Simulation summary

Compound  Space group  Method  Hole conductivity effective mass (directional harmonic mean) [m_e]
cubic tin carbide (SnC7)  P-43m, cubic  HISS  0.331